Simulation summary

When H_i in diamond-cubic germanium (charge -1, no free-carrier scattering, 1e20 defects/cm³) is calculated with PBEsol (partly with r2SCAN force constants) + T-matrix and Boltzmann transport (remark: the same calculation in r2SCAN missed its lab check on dopants that give free carriers; from a small supercell, whose images affect the defect strongly; the host's gap nearly or wholly closes in this functional; sensitive to a small gap between the defect's levels), the lattice thermal conductivity at 300 K with defect scattering from force-constant changes only (defect mass neglected) is 37.3 W m⁻¹ K⁻¹.
We ran r2SCAN+rVV10 on wurtzite AlN doped with 16.7% Gd on the cation sites ((0001) film at -3% biaxial strain, one quasi-random Al40Gd8N48 cell) (remark: not checked against measurements) and found that its κ⊥ (static, perpendicular to c, fixed strain) is 9.20 and its κ33 (static, fixed strain) is 10.78.
When the reaction N-H* + APTES → N-Si(OEt)2(C3H8N)* + EtOH (APTES = (3-aminopropyl)triethoxysilane) on non-crystalline Si3N4 with 4.3 surface NH2 and 4.3 surface NH per square nanometer (1.16 nm² cell, gas at 10 Pa) is calculated with transition-state theory on r2SCAN+rVV10 (remark: this method missed its lab check on sticking probabilities; a higher saddle may lie on the way; crowded by its periodic images; its edge-sharing tetrahedra may be unusually reactive; one patch of a glass that a learned potential made; the slab has a lower form; with estimated vibrations), the log10 of the site-normalised net rate (s⁻¹) at 150 °C, parallel reactions not considered is -5.7, the log10 of the site-normalised net rate (s⁻¹) at 250 °C, parallel reactions not considered is -5.4, the log10 of the site-normalised net rate (s⁻¹) at 350 °C, parallel reactions not considered is -5.3 and the log10 of the site-normalised net rate (s⁻¹) at 450 °C, parallel reactions not considered is -5.1.
We ran PBEsol on rescaled r2SCAN geometries on trimolybdenum silicide (Pm-3n) (remark: not checked against measurements) and found that its area-normalised bulk conductance in the ballistic limit ([1-21] direction, 300 K) is 0.782 ×10¹⁵ S/m².
We ran harmonic transition-state theory on RPBE//rev-vdW-DF2 on the loss of the CH3CH(CH3)O ligand from Al(CH3CH(CH3)O)(C2H5)* to form Al(C2H5)* and CH3CH(CH3)O* on the Al-terminated (110) surface of Al3Ti (remark: the saddle has no imaginary mode on a rigid slab) and found that its log10 of the forward rate coefficient in s⁻¹ at 200 °C is 6.5, its log10 of the forward rate coefficient in s⁻¹ at 300 °C is 7.5, its log10 of the forward rate coefficient in s⁻¹ at 400 °C is 8.3 and its log₁₀(k_−1/s⁻¹), reverse step, per site with θ = 1 for each reacting adsorbate, T = 300 °C is 9.0.
We ran rev-vdW-DF2//r2SCAN+rVV10 on H2 adsorbed on methylated amorphous SiO2 (a model of SiOCH), with 2.8 Si-CH3 and 1.4 OH per nm², carrying the product of O-H* + Ru(C6H6)(chd) → O-Ru(C6H6)(chd·H)* (1.45 nm² cell) (remark: not checked against measurements; one patch of a glass that a learned potential made; the slab may have a lower form) and found that its energy of molecular adsorption, with negative values meaning bound is -0.07 eV.
When the reaction Cr(CO)2(g) + e⁻ → Cr(CO)(g) + CO⁺(g) + 2e⁻ is calculated with CCSD(T)//ωB97X-D3(BJ) (remark: not checked against measurements), the thermodynamic threshold energy at 0 K is 14.57 eV.
When the gas-phase ion-pair formation e⁻ + GaH2(NMe2) → GaH2⁺ + NMe2⁻ + e⁻ is calculated with PBE0-D3(BJ)//ωB97X-D3(BJ) (remark: not checked against measurements), the thermodynamic threshold energy at 0 K is 9.94 eV.
When the acid dissociation [NbOCl(OH)2(H2O)2] ⇌ [NbOCl(OH)3(H2O)]⁻ + H⁺ in water is calculated with LC-ωPBE-D3(BJ)/SMD//B3LYP-D4 with no outer waters and a literature proton hydration energy (remark: the same calculation in ωB97M-V/SMD missed its lab check; the method's mean absolute error on like measurements is 4.1 log units), the ionisation constant pKa at 25 °C is 5.6.
We ran r2SCAN+rVV10 on the reaction Ru(EtCp)(dmpd) → C14H19Ru* + H* (by C-H scission; Ru(EtCp)(dmpd) = (2,4-dimethylpentadienyl)(ethylcyclopentadienyl)ruthenium) at a full inhibitor layer of aniline (bound by aniline → C6H6N* + ½ H2; 1.9 per nm²), less one molecule per cell, on clean Ru(0001) (1.57 nm² cell) and found that its r‡(C–H) for the reacting atoms is 1.49 Å, its r‡(H–Ru) for the reacting atoms is 1.66 Å and its r‡(C–Ru) for the reacting atoms is 2.07 Å.
We ran optB88-vdW//rev-vdW-DF2 on the elementary step NO* → N* + O* on the Ni-terminated (100) surface of δ-phase Ni2Si in the b < a < c axis setting (remark: not checked against measurements) and found that its reaction energy relative to isolated adsorbed species, without coadsorbate interactions is -1.48 eV.
When a (110) slab in vacuum with 3 cation layers cleaved from bulk rock-salt MgO (space group Fm-3m) (bare) is calculated with PBEsol on r2SCAN+rVV10 geometries (remark: not checked against measurements), the surface energy σ (mean of both faces) is 2.48 J/m², the energy relative to the bulk rock salt (Fm-3m) phase is 1279.6 meV per cation and the vacuum-level difference ΔE_vac between the two sides (absolute value) is 0.00 eV.
We ran ωB97X-D3(BJ) on gaseous WF5(OEt) (name: ethoxopentafluorotungsten) and found that its maximum F-W-O angle is 173 degrees.
We ran B2GP-PLYP-D3(BJ)//ωB97X-D3(BJ) on the gas-phase ion-pair formation e⁻ + GaHEt2 → GaHEt⁺ + C2H5⁻ + e⁻ (remark: not checked against measurements) and found that its thermodynamic threshold energy at 0 K is 9.57 eV.
We ran HSE06 on r2SCAN geometries on a Zn atom (bonded to 4 O; 3.95 Å from the defect) at interstitial H (charge -1; as H on metal; nearest metals In at 1.9 Å, In at 2.0 Å, Zn at 3.1 Å, Zn at 3.3 Å and Zn at 3.5 Å) in a-In–Ga–Zn–O with cation ratio In:Ga:Zn = 2:1:2 (remark: such values missed their lab check; a learned potential made the glass; usually not the lowest form at this charge; includes a lasting rearrangement of the glass; the sign means little, as η is near 1) and found that its ⁶⁷Zn C_Q is 17.1 MHz.
When interstitial oxygen in amorphous indium zinc oxide (In:Zn = 1:2) (at a site where it rests at charge 0 as a peroxide ion, with O bonded to Zn at 1.94 Å, In at 2.29 Å, In at 2.55 Å, and O bonded to Zn at 1.99 Å, In at 2.18 Å) is calculated with DD-PBE0 (remark: a learned potential made the glass; not checked against measurements, and a related check on crystals missed; one site in one model), the (0/2-) level's depth below the conduction band minimum is 1.45 eV and the (0/2-) level relative to the valence band maximum is 1.47 eV.